Computed values

With ωB97M-V/SMD//B3LYP-D4, we obtain for H₃O⁺-mediated Al–N bond hydrolysis in AlCl₂(H₂O)–NH₂ (AlN cluster model) in aqueous solution (3 more waters included explicitly, 1 mol dm⁻³ etchant, proceeds by hydrolysis) (remark: this method missed its lab check; includes the metal's uptake of water; the metal may hold too few waters) a relative Gibbs energy of the pre-reactive complex (25 °C, separated reactants as zero) of -22.8 kJ/mol, a G_rel(TS) referenced to separated reactants, Al-N bond cleavage plus H transfer, 25 °C of 36.9 kJ/mol and a Gibbs free energy of the product complex relative to the separated reactants at 25 °C of -15.9 kJ/mol.

With r²SCAN on r²SCAN+rVV10 geometries, we obtain for a C atom (in C6H17HfN2O; bonded to 2 H, N and C; one of 2 alike) of the adsorbed product of the step O-Hf(NEtMe)3* + H2O → O-Hf(NEtMe)2(OH)* + HNEtMe (earlier: Hf(NEtMe)4 binds at O-H and loses NEtMe as HNEtMe) on hydroxylated monoclinic ZrO2(001), with 7.5 bridging OH per nm² (coverage 0.93 per nm²) (remark: the product may have lower forms) a ground-state Bader charge of C of 0.42 e, a net Bader charge of the core-ionized carbon atom, core-hole charge included of -0.71 e, a Bader electrons gained by the adsorbate upon core-hole creation (overestimates the charge transfer) of 0.12 and a CLS_max − CLS_min for C 1s over like atoms (initial state) of 0.24 eV.

With r²SCAN molecular dynamics, we obtain for the recoil ejection of HfCl from the surface of HfO₂(-111) in its monoclinic phase, terminated by 2.3 terminal and 2.3 bridging OH per square nanometre, with OH then replaced by Cl at a density of 3.1 per square nanometre (Hf at z_top − 2.51 Å (z_top = highest atom), HfCl kicked as one unit along the outward normal with its shared ligands, bonded to the surface via 6 Hf-O, 1 Hf-Cl and 1 Cl-Hf, A = 1.31 nm², T = 0 K, 24.47 eV recoil, single trajectory) a HfCl₂O₂ desorption angle, measured from the normal as it comes clear of 7 deg, an in-plane translational energy of HfCl₂O₂ on leaving the surface of 0.06 eV, an internal (rotational + vibrational) kinetic energy of the ejected HfCl₂O₂ as it comes clear of 1.28 eV, an instantaneous kinetic energy of the substrate atoms as the HfCl₂O₂ breaks clear of 2.81 eV and a Δr_max of the slab atoms as the ejected HfCl₂O₂ comes clear of 1.55 angstrom.

Calculations on the reactant complex of the gas-phase protolysis GaF3 + CH3SH → Ga(CH3S)F2 + HF (singlet) with ωB97M-V//ωB97X-D3(BJ) (remark: not checked against measurements) yield a 298 K enthalpy referenced to the isolated reactants of -106.8 kJ/mol.

With harmonic transition-state theory on optB88-vdW//rev-vdW-DF2, we obtain for Ru(C₆H₆)(chd)* → Ru(C₆H₆)* + chd* on the Ru(10-11) surface (chd: 1,3-cyclohexadiene) (remark: the same calculation in rev-vdW-DF2 missed its lab check on barriers; an adsorbate's ring lies on the surface, and has nearly left its metal; the path may rise further; only an estimate, as no saddle converged) a log10 of the reverse rate coefficient in s⁻¹ per surface site at 300 °C, for unit coverages of the reacting species of -21.9.

With transition-state theory on HSE06-D3(BJ)//r²SCAN+rVV10, we obtain for the etch step (*Si)(*SiF)SiF2 + HCl(g) → (*Si)SiClF2 + *SiHF (HCl breaking the Si-Si chain bond; once the site has reacted with 1 F2) on Si(110), with one F on each top Si atom (1.25 nm² cell) (remark: r2SCAN+rVV10 missed its lab check on barriers) a log10(r/s⁻¹) for barrier crossing per vacant site from the gas at 1 Torr and 25 °C of -23.2, a log10(r/s⁻¹) for barrier crossing per vacant site from the gas at 1 Torr and 250 °C of -12.1, a log10(r/s⁻¹) for barrier crossing per vacant site from the gas at 1 Torr and 600 °C of -6.1, a decadic logarithm of the barrier-crossing rate constant in s⁻¹ from the adsorbed state at 25 °C of -17.1 and a decadic logarithm of the barrier-crossing rate constant in s⁻¹ from the adsorbed state at 250 °C of -4.8.

Calculations on the Feᵢ defect in α-Al₂O₃ (N↑ − N↓ equivalent to 1 μB at q = +3 and 0 μB at q = +2) with DFT-r2SCAN (remark: the spin is unsure; a lower electronic state was found; this method missed its lab check) yield a (+3/+2) CTL above the VBM of 1.36 eV and a (+3/+2) CTL below the CBM of 5.79 eV.

With r²SCAN molecular dynamics, we obtain for one impact of a neutral 25 eV Xe atom on GaN (0001) bearing three Cl atoms for each four Ga atoms of the top layer (incident at 90° to the surface plane, undeflected path 1.42 Å from Cl and 0.16 Å from Ga, respectively 1.8 Å above and 0.1 Å below the highest host atom, depth positive below that atom, target temperature 0 K) (remark: one trajectory, not a mean) a projectile depth d(t = 1.3 fs) of -5.67 angstrom, a projectile depth d(t = 11.6 fs) of -5.05 angstrom, a projectile depth d(t = 22.3 fs) of -4.40 angstrom, a projectile depth d(t = 33.1 fs) of -3.77 angstrom, a projectile depth d(t = 46.7 fs) of -3.05 angstrom and a projectile depth d(t = 62.3 fs) of -2.36 angstrom.

Calculations on the surface reaction NH₃_ads → NH₂_ads + H_ads on Rh(211) with 2.8 × 10¹⁴ cm⁻² of preadsorbed CH₂CHCH₂ (1.07 nm² of surface per periodic cell) with RPBE//rev-vdW-DF2 yield a forward activation barrier from the adsorbed reactant of 1.41 eV, a transition-state energy relative to the separately adsorbed products of 1.23 eV, a transition-state energy relative to the gas-phase reactant of 1.23 eV and an ETS(covered) − ETS(clean), both relative to the gas phase of 0.97 eV.

With DFT-r2SCAN, we obtain for Ge on C's site in Mo2C (Pbcn) (remark: not checked against measurements) a heat of solution of germanium (references: bulk Ge, diamond-phase carbon) of 4.29 eV.

With rev-vdW-DF2, we obtain for an ordered monolayer of the phosphonic acid C12H24F3O3P (R-PO(OH)2 → RPO3H* + H*, R = 12,12,12-trifluorododecyl, H* on a surface anion) on bare rutile SnO2(110) (2.33 molecules per nm², 1 per cell) (remark: sensitive to the slab's thickness; protons moved, so the layer isn't quite the equation's product) a number of gauche defects in the chains of 0 per cell, an average number of bonds to the surface of 2 per molecule and an average adsorbate–substrate bond length d(O–Sn) of 2.06 angstrom.

With DFT-r2SCAN, we obtain for an O atom (bonded to 1 In, 2 Ga and 1 Zn; 2.69 Å from the defect) at interstitial H (charge -1; as a hydroxyl; nearest metals Ga at 2.3 Å, Ga at 2.4 Å, In at 2.5 Å, Ga at 2.6 Å and In at 2.9 Å) in non-crystalline In–Ga–Zn oxide with [In]:[Ga]:[Zn] = 1:2:1 (remark: not checked against measurements; a learned potential made the glass; metals trap two of the electrons, and in HSE06 such forms are almost never as stable as charge +1; includes a lasting rearrangement of the glass; without the cell's charged background, about 0.2 eV higher per unit of positive charge; with the core hole its sign may differ) an initial-state O 1s binding energy relative to the average for oxygen in the defect-free film of 0.32 eV and a ΔEB(O 1s, initial state) with respect to the same site in the defect-free cell of -0.48 eV.

Calculations on Y on B's site at the coherent twin boundary on (111) in BP (F-43m) (a rotation twin, charge 0) with PBEsol on rescaled r²SCAN geometries (VASP) (remark: not checked against measurements; a lower structure may be missing) yield an E_seg at the site nearest the fault plane, negative for binding of 0.110 eV and a ΔE_seg (most favorable site near the fault, negative = segregation favored) of -0.299 eV.

Calculations on the gas-phase reaction SiClI₃ + HI → SiI₄ + HCl with transition-state theory with Eckart tunneling on r²SCAN-D4//ωB97X-D3(BJ) (remark: the same calculation in ωB97M-V missed its lab check on rates) yield a log10(k∞/cm³ molecule⁻¹ s⁻¹) at 100 °C of -36.4, a log10(k∞/cm³ molecule⁻¹ s⁻¹) at 200 °C of -31.5, a log10(k∞/cm³ molecule⁻¹ s⁻¹) at 300 °C of -28.4 and a log10(k∞/cm³ molecule⁻¹ s⁻¹) at 400 °C of -26.1.

Calculations on interstitial Cu near the interface of amorphous Al2O3 on amorphous InGaZnO4 (1.2 Å into the amorphous InGaZnO4 from interface 1, bonded to 4 O at charge +3, bonded to 3 O at charge +1) with DFT-HSE06 (remark: one site in one model; one charge is only metastable; the glass itself may hold the carrier; not converged with the cell's size) yield a trap energy ET − EV for the +3/+2 transition, with respect to the a-InGaZnO₄ valence band of -0.07 eV, a (+3/+2) charge transition level below the CBM of amorphous InGaZnO₄ of 2.69 eV, a trap energy ET − EV for the +3/+2 transition, with respect to the a-Al₂O₃ valence band of -0.47 eV and a (+3/+2) charge transition level below the CBM of amorphous Al₂O₃ of 5.90 eV.

With DFT-r2SCAN, we obtain for a single Ag interstitial in H-free a-SiOC containing 9% C (charge state q = -1, lowest-energy site per supercell, averaged over supercells) (remark: this method missed its lab check; the glass is a bond-switching model) a shortest interatomic distance from Ag of 2.29 angstrom.